At the LAK on r2SCAN geometries level, an O atom (bonded to 1 In and 2 Zn; 3.80 Å from the defect) at interstitial H (charge -1; as H on metal; nearest metals Zn at 1.6 Å, In at 2.0 Å, Zn at 3.0 Å, Ga at 3.1 Å and Zn at 3.2 Å) in a-In–Ga–Zn–O with cation ratio In:Ga:Zn = 5:1:6 (remark: such values missed their lab check; a learned potential made the glass; usually not the lowest form at this charge) shows a ¹⁷O quadrupolar coupling constant C_Q of -3.08 MHz.
At the r2SCAN+rVV10 level, one Co atom on free-standing pristine graphene, at 2% biaxial tension (at the transition state for passing through) shows a normal distance to the central plane of the 2D layer of 0.25 Å, a QTAIM charge of Co of 0.78 e, a Hirshfeld atomic spin moment, Co of 0.88 μ_B, a N↑ − N↓ of 1 μ_B, a shortest Co–C interatomic distance of 1.74 Å and a deformation energy, E_def, of the 2D sheet of 10.55 eV.